Calculated properties

crystal & symmetry & case & theory & remark & result \\
\hline
lithium aluminum iodide (LiAlI$_4$) & #115 & - & PET-OMat-S+D3(BJ) (machine-learned potential) & - & volume per atom 33.1 Å^3/atom \\
Au$_2$AgIn & #38 & - & r²SCAN+rVV10 & doubtful: it includes the strain energy of another functional's geometry & heat of formation -0.14 eV/atom \\
lithium hexafluoroaurate (LiAuF$_6$) & #148 & -0.8% equibiaxial strain in (0001) & HSE06@PBE & - & computed direct gap E$_g$,dir 4.400 eV \\
CsCl-type rubidium iodide & - & at a pressure of 1 GPa & TPSS & doubtful: it includes the strain energy of another functional's geometry & enthalpy relative to the P63/mmc phase -17.74 meV atom⁻¹ \\
TiNiCuAl & #99 & +2.4% (001) biaxial strain, out-of-plane dimension fixed & DFT (PBE) & doubtful & mean density of states in a window of roughly ±0.2 eV centred on E$_F$ 0.802 states/eV per atom \\
GeSi$_5$ & #44 & +2% strain applied along the [001] axis & GFN1-xTB (tight binding) & - & volume per atom 22.5 Å^3/atom \\
HfZrNb$_2$O$_8$ & #3 & - & r2SCAN meta-GGA & - & heat of formation -3.25 eV/atom \\
WGeSi & #8 & +2% equibiaxial strain in (001) & DFT-LDA & - & mean density of states in a window of roughly ±0.2 eV centred on E$_F$ 0.216 states/eV per atom \\
Cd2Zn3S5 & R3m & -2% biaxial strain in the (11-20) plane & Stillinger-Weber (force field) & - & volume per atom 21.2 Å^3/atom \\
Ti$_3$Si$_3$N$_8$ & #174 & - & DFT (PBE) & - & hole eff. mass (directional harmonic avg.) 1.774 m0; shear modulus (VRH average) 58.07 GPa; Young's modulus E in the Hill approximation 157.2 GPa; stiffness matrix element C11 251.1 GPa; stiffness matrix element C12 160.2 GPa \\
SnSi5Ge6 & Pmm2 & -0.5% uniaxial strain along [100] & GFN1-xTB (tight binding) & - & computed bandgap 0.26 eV \\
Pt2Pd2GeSn & Pmmm & - & DFT (PBEsol) & - & volume per atom 17.6 Å^3/atom \\
TiW4Ru5 & P4/mmm & +1.6% biaxial strain in the (001) plane & PET-MAD-S 1.6 (machine-learned potential) & - & volume per atom 15.0 Å^3/atom \\
Ag$_2$SnBr$_6$ & #225 & - & HSE06@PBE & - & computed direct gap E$_g$,dir 1.815 eV \\
Ca4PSbO & I4mm & +1.6% biaxial strain in the (001) plane, other dimensions held & DFT (PBEsol) & - & ⟨d$_{NN}$⟩ 2.583 Å; shortest center-to-vertex distance in the P coordination polyhedron 2.876 Å; longest P bond length in the first coordination shell 3.290 Å \\
MgSnO$_2$ & #129 & - & SevenNet-l3i5+D3(BJ) (machine-learned potential) & - & volume per atom 14.7 Å^3/atom \\
Sc2Ta2Al3 & P6/mmm & -0.5% biaxial strain in the (0001) plane & DFT (PBE) & - & mean density of states in a window of roughly ±0.2 eV centred on E$_F$ 0.574 states/eV per atom \\
zincblende aluminium phosphide & #216 & - & DFT (PBE) & - & volume per atom 20.9 Å^3/atom \\
CuBiNH & R3m & - & rev-vdW-DF2 & - & heat of formation 0.68 eV/atom \\
Na$_2$ScBiSb & #129 & - & revTPSS & - & computed bandgap 0.00 eV \\
Ga2SeS & P63mc & +1.5% biaxial strain in the (0001) plane, other dimensions held & PBE+D3(BJ) & - & computed bandgap 0.93 eV \\
NbReSSe$_3$ & #156 & - & MACE-MPA-0 (machine-learned potential) & doubtful: it includes the strain energy of another functional's geometry & heat of formation -0.48 eV/atom \\
CsCl-type IrAl & - & at a pressure of 3 GPa & DFT-LDA & - & mean density of states in a window of roughly ±0.2 eV centred on E$_F$ 0.271 states/eV per atom; mean Fermi speed 4.537 10⁵ m/s \\
FeBiI & Pmn21 & - & DFT (PBEsol) & - & highest spin moment of any atom 1.849 μB \\
Co$_2$Ni$_2$SiGe & #6 & - & vdW-DF-cx & - & mean density of states in a window of roughly ±0.4 eV centred on E$_F$ 0.768 states/eV per atom; spin polarization around the Fermi energy -15.19 %; highest spin moment of any atom 0.391 μB \\
Nb4ZrN5 & R-3m & - & PET-OMat-S (machine-learned potential) & - & shear modulus (VRH average) 85.66 GPa; Young's modulus E in the Hill approximation 231.9 GPa; stiffness matrix element C11 380.2 GPa; stiffness matrix element C12 188.4 GPa; stiffness matrix element C13 231.8 GPa; stiffness matrix element C33 311.8 GPa \\
titanium monosilicide (TiSi) & #65 & - & r2SCAN meta-GGA & - & volume per atom 14.4 Å^3/atom \\
Al4P3As & Amm2 & - & PET-OMAD-S+D3(BJ) (machine-learned potential) & without LO-TO splitting & highest Γ-point phonon frequency 437 cm-1 \\
TiSiN$_2$O & #9 & - & r2SCAN meta-GGA & - & heat of formation -1.89 eV/atom \\
CdSnS$_2$ & #99 & - & rev-vdW-DF2 & - & lattice parameter along the a axis 5.024 Å; lattice constant c 3.842 Å; calculated density 5.054 g/cm^3; ⟨d$_{NN}$⟩ 2.643 Å \\
CaCrTaO5 & C2/c & - & PBE+U & - & heat of formation -2.98 eV/atom \\
InGaO$_3$ & #221 & - & DFT (PBEsol) & doubtful & mean density of states in a window of roughly ±0.2 eV centred on E$_F$ 0.360 states/eV per atom \\